1. ordered In0.5Al0.5P (P-4m2, #115), substitutional sodium impurity at the indium site (NaIn): DFT-HSE06 shortest Na–P bond length, q = +1 2.71 angstrom, Δr(Na) from the lattice site, q = +1 0.62 angstrom, shortest Na–P bond length, q = 0 2.65 angstrom, Δr(Na) from the lattice site, q = 0 0.23 angstrom, shortest Na–P bond length, q = -1 2.62 angstrom, Δr(Na) from the lattice site, q = -1 0.04 angstrom
2. second intermediate of Si-O bond breaking in the aqueous etching of SiO2 by H3PO4 (modeled with the SiF3-OSi(OH)3 cluster), no further explicit waters, etchant at 1 mol/L, associative path; at this point: adduct: ωB97M-V/SMD//B3LYP-D4 Wiberg index of the scissile Si–O bond to the leaving group 0.34, intrinsic atomic orbital (IAO) charge on the Si center 2.08 e, q_IAO(leaving O) -0.83 e
3. thermal ALD of NiAl on Al/Ni-terminated NiAl(110) from Ni(iPr-dad)2, then AlH3(N(CH3)3), doses: 10 Pa for 2 s then 100 Pa for 10 s, with 5 s purges, iPr-dad: 1,4-diisopropyl-1,4-diazabutadiene: a mean-field microkinetic model on r2SCAN+rVV10//rev-vdW-DF2 (worse than guessing on published processes) (remark: this model missed its lab check; the model has no sink for the precursor's carbon, so any that stays limits growth; the cycles deposit an excess of the co-reactant's metal, with solid AlN favoured; the co-reactant alone keeps depositing its own metal) net Ni loading per cycle at T = 300 °C 0.0075 atoms/nm², net Ni loading per cycle at T = 400 °C 0.11 atoms/nm²
4. bare m-HfO2(001) surface, Mo atom (bonded to 6 C) of intact adsorbed Mo(CO)6, surface concentration Γ = 0.95 nm⁻²: HSE06 ΔSCF on r2SCAN+rVV10 geometries (remark: its lab check passed, but had no case like this; the surface is metastable, as it has a lower form; its calibration, in a metal, may not carry over; a bond of the surface opens; less sure for a transition metal in a compound) Mo 3d5/2 BE (vs. E_vac of the adsorbate-free surface, one-point calibration to experiment) 233.41 eV
5. In diffusion along the Σ11 (113)[1-10] symmetric tilt grain boundary in fcc Ir: DFT-PBEsol (remark: the same calculation in r2SCAN missed its lab check) In–V pair migration energy along [1-10] (Ir sites) 2.19 eV, In–V pair migration energy along [33-2] (Ir sites) 3.18 eV
6. gaseous InO2, name: indium dioxide: binary-encounter-Bethe (BEB) theory on G0W0 levels//ωB97X-D3(BJ) (remark: not checked against measurements) electron-impact TICS at 10 eV 0.00592 Å², electron-impact TICS at 12 eV 0.397 Å², electron-impact TICS at 15 eV 1.25 Å², electron-impact TICS at 20 eV 2.72 Å², electron-impact TICS at 30 eV 4.72 Å², electron-impact TICS at 50 eV 6.87 Å²
7. Ru deposition on an Ru(10-15) substrate by thermal ALD with sequential exposures to Ru(2,3-dimethyl-1,3-butadiene)(CO)3 and O3, doses: 10 Pa for 2 s then 100 Pa for 10 s, with 5 s purges, dmbd: 2,3-dimethylbutadiene: a mean-field microkinetic model on optB88-vdW//rev-vdW-DF2 (worse than guessing on published processes) (remark: this model missed its lab check; every site acts as a step edge in the model; the precursor already loosens a ligand as it lands; the model has no sink for the precursor's carbon, so any that stays limits growth; saturation is unsure, as dense layers rebuild the surface; self-limited growth) net Ru loading per cycle at T = 200 °C 9.0 atoms/nm², net Ru loading per cycle at T = 300 °C 17 atoms/nm², net Ru loading per cycle at T = 400 °C 5.5 atoms/nm²
8. α-cristobalite SiO2(101) with 4.9 single silanols per nm², reaction O-H* + SnEt4 → O-SnEt3* + C2H6 (first ligand exchange), 1.63 nm² cell: transition-state theory on r2SCAN+rVV10 (remark: this method missed its lab check on barriers) decadic logarithm of the unimolecular rate constant (s⁻¹) for reaction of the adsorbed complex at 100 °C 0.9, decadic logarithm of the unimolecular rate constant (s⁻¹) for reaction of the adsorbed complex at 200 °C 3.4, decadic logarithm of the unimolecular rate constant (s⁻¹) for reaction of the adsorbed complex at 300 °C 5.0, decadic logarithm of the unimolecular rate constant (s⁻¹) for reaction of the adsorbed complex at 400 °C 6.1
9. amorphous indium gallium zinc oxide with an atomic ratio of In:Ga:Zn = 2:3:1, O atom (neighbours Ga at 1.86 Å (which has 5 O), Zn at 2.03 Å (5 O), In at 2.10 Å (6 O); 2.85 Å from the defect) at interstitial H (charge -1; as H on metal; nearest metals Zn at 1.7 Å, Zn at 2.0 Å, In at 2.4 Å, In at 2.8 Å and Ga at 3.6 Å): DFT-r2SCAN (remark: such values missed their lab check; a learned potential made the glass; usually not the lowest form at this charge; includes a lasting rearrangement of the glass) ¹⁷O quadrupolar coupling constant C_Q 4.57 MHz, quadrupole asymmetry parameter η 0.38
10. Mg_3 cluster on the clean TiN(100) surface, lowest-energy structure found, unreacted with the surface: r2SCAN+rVV10 (remark: this method missed its lab check) island binding energy per atom with respect to well-separated adatoms (> 0 if bound) 0.46 eV, single-atom removal energy, referenced to an isolated adatom on the surface 0.78 eV, energy per atom relative to the bulk metal 0.53 eV, binding energy per atom relative to free atoms (positive = bound) 1.29 eV
11. initially bare hexagonal La2O3(0001), after adsorbing 0.8 HF per nm², 1.20 nm² cell: HSE06//r2SCAN+rVV10 (remark: a rebuilt layer, which a real surface needn't reach) change in the vacuum level from the unmodified surface, with potentials aligned deep in the slab -0.02 eV
12. bare m-ZrO2(-111) surface, one impact of a neutral 25 eV Ar atom, perpendicular incidence, aimed 0.1 Å off the highest Zr atom, path 1.71 Å from O (at the top) and 0.10 Å from Zr (0.9 Å below the top), substrate at 0 K, depths from the host's highest atom, positive downward, negative above: r2SCAN molecular dynamics (remark: one trajectory, not a mean) kinetic energy (KE) of the bombarding particle after 40.9 fs 4.60 eV, kinetic energy (KE) of the bombarding particle after 55.2 fs 5.67 eV, kinetic energy (KE) of the bombarding particle after 67.5 fs 5.77 eV